1. β-silicon nitride, Cd_{Si} defect, charge -2, no free-carrier scattering, 1e20 defects/cm³, averaged over directions: HSE06 (partly with r2SCAN force constants) + T-matrix and Boltzmann transport (remark: the same calculation in r2SCAN missed its lab check on dopants that give free carriers; the defect's scattering is probably a little low; this method makes the pure crystal's conductivity far too high) lattice thermal conductivity κL at 300 K including only the force-constant perturbation of the defect 75.5 W m⁻¹ K⁻¹
2. baddeleyite (zirconium dioxide), C_{O} defect, threefold O site, charge -2, no free-carrier scattering, 1e20 defects/cm³, averaged over directions: r2SCAN + T-matrix and Boltzmann transport (remark: this method missed its lab check on dopants that give free carriers; the defect's scattering is probably a little low; the host's anharmonic force constants fit less well than usual) lattice thermal conductivity (T = 300 K, boundary mean free path Λb = 20 nm) 4.75 W m⁻¹ K⁻¹, lattice thermal conductivity (T = 300 K, boundary mean free path Λb = 100 nm) 6.79 W m⁻¹ K⁻¹, lattice thermal conductivity (T = 300 K, boundary mean free path Λb = 1000 nm) 8.79 W m⁻¹ K⁻¹
3. indium gallium zinc oxide (ZnInGaO4) (space group No. 160), Li_{i} defect, ordered model, charge +1, no free-carrier scattering, 1e20 defects/cm³: PBEsol (partly with r2SCAN force constants) + T-matrix and Boltzmann transport (remark: the same calculation in r2SCAN missed its lab check on dopants that give free carriers; the defect's scattering is probably a little low; the real, disordered material conducts heat much less well) κL ∥ c at 300 K 15.5 W m⁻¹ K⁻¹
4. zinc-blende Ge0.5Si0.5, Sr_{Si} defect, ordered model, neutral, Sr relaxed off the site, like an interstitial beside a vacancy, 1e20 defects/cm³: HSE06 (partly with r2SCAN force constants) + T-matrix and Boltzmann transport (remark: the same calculation in r2SCAN missed its lab check; rough, as its electronic state depends on the k-points; the real, disordered material conducts heat much less well; rough, as an atom is too loosely held to be harmonic) phonon thermal conductivity at 300 K with the defect's mass mismatch but unchanged force constants 79.3 W m⁻¹ K⁻¹, lattice thermal conductivity κL at 300 K including only the force-constant perturbation of the defect 30.1 W m⁻¹ K⁻¹
5. diamond cubic Si (space group Fd-3m), I on Si's site, charge +2, 1 unpaired electron, no free-carrier scattering: r2SCAN + T-matrix and Boltzmann transport (remark: this method missed its lab check on dopants that give free carriers; leaves out scattering by the defect's spin or reorientation; rough, as it's largely extrapolated to long waves) lattice part of the thermal conductivity at 300 K with 1 × 10²¹ defects per cm³ 17.0 W m⁻¹ K⁻¹
6. wurtzite AlN (space group P63mc), As on Al's site, charge -1, 1 unpaired electron, no free-carrier scattering, 1e20 defects/cm³, averaged over directions: PBEsol (partly with r2SCAN force constants) + T-matrix and Boltzmann transport (remark: the same calculation in r2SCAN missed its lab check on dopants that give free carriers; leaves out scattering by the defect's spin or reorientation; from a small supercell, whose images affect the defect strongly) phonon thermal conductivity at 300 K with the defect's mass mismatch but unchanged force constants 168 W m⁻¹ K⁻¹
7. hexagonal indium(III) nitride, vanadium replacing In, charge +2, no free-carrier scattering, 1e20 defects/cm³, averaged over directions: HSE06 (partly with r2SCAN force constants) + T-matrix and Boltzmann transport (remark: the same calculation in r2SCAN missed its lab check on dopants that give free carriers; the defect's scattering is probably a little low; the change in the bonds probably reaches beyond the atoms calculated; from a small supercell, whose images affect the defect strongly) lattice thermal conductivity κL at 300 K including only the force-constant perturbation of the defect 69.2 W m⁻¹ K⁻¹
8. rutile SnO2 (space group P42/mnm), Cu on Sn's site, charge -1, 2 unpaired electrons, no free-carrier scattering, 1e20 defects/cm³, averaged over directions: HSE06 (partly with r2SCAN force constants) + T-matrix and Boltzmann transport (remark: the same calculation in r2SCAN missed its lab check on dopants that give free carriers; leaves out scattering by the defect's spin or reorientation) phonon thermal conductivity at 300 K with the defect's mass mismatch but unchanged force constants 44.0 W m⁻¹ K⁻¹
9. c-boron nitride, Zr_{B} defect, neutral, 1 unpaired electron: HSE06 (partly with r2SCAN force constants) + T-matrix and Boltzmann transport (remark: the same calculation in r2SCAN missed its lab check; leaves out scattering by the defect's spin or reorientation; from a small supercell, whose images affect the defect strongly; the force constants are rough) phonon thermal conductivity at 300 K and a defect density of 1 × 10¹⁷ cm⁻³ 898 W m⁻¹ K⁻¹, κph (T = 300 K, n_def = 1 × 10¹⁸ cm⁻³) 854 W m⁻¹ K⁻¹, lattice thermal conductivity (LTC) with 1 × 10^19 defects/cm^3 at T = 300 K 656 W m⁻¹ K⁻¹, phononic thermal conductivity at 300 K with 1 × 10²⁰ defects per cubic centimeter 268 W m⁻¹ K⁻¹, lattice part of the thermal conductivity at 300 K with 1 × 10²¹ defects per cm³ 61.4 W m⁻¹ K⁻¹
10. zinc-blende ZnSe, Sb_{Zn} defect, charge +1, no free-carrier scattering, 1e20 defects/cm³: PBEsol (partly with r2SCAN force constants) + T-matrix and Boltzmann transport (remark: the same calculation in r2SCAN missed its lab check on dopants that give free carriers; from a small supercell, whose images affect the defect strongly) phonon thermal conductivity at 300 K with the defect's mass mismatch but unchanged force constants 16.1 W m⁻¹ K⁻¹
11. bixbyite indium(III) oxide (space group No. 206), B_{In} defect, C2-symmetric In site, charge +2, B relaxed off the site, no free-carrier scattering, 1e20 defects/cm³: r2SCAN + T-matrix and Boltzmann transport (remark: this method missed its lab check on dopants that give free carriers; the defect's scattering is probably a little low) lattice thermal conductivity (T = 300 K, boundary mean free path Λb = 20 nm) 3.07 W m⁻¹ K⁻¹, lattice thermal conductivity (T = 300 K, boundary mean free path Λb = 100 nm) 4.65 W m⁻¹ K⁻¹, lattice thermal conductivity (T = 300 K, boundary mean free path Λb = 1000 nm) 7.51 W m⁻¹ K⁻¹
12. wurtzite ZnO (space group P63mc), Cr on Zn's site, charge +2, 2 unpaired electrons, no free-carrier scattering, 1e20 defects/cm³, averaged over directions: PBEsol (partly with r2SCAN force constants) + T-matrix and Boltzmann transport (remark: the same calculation in r2SCAN missed its lab check on dopants that give free carriers; the defect's scattering is probably a little low; leaves out scattering by the defect's spin or reorientation) lattice thermal conductivity (T = 300 K, boundary mean free path Λb = 20 nm) 8.62 W m⁻¹ K⁻¹, lattice thermal conductivity (T = 300 K, boundary mean free path Λb = 100 nm) 15.9 W m⁻¹ K⁻¹, lattice thermal conductivity (T = 300 K, boundary mean free path Λb = 1000 nm) 25.9 W m⁻¹ K⁻¹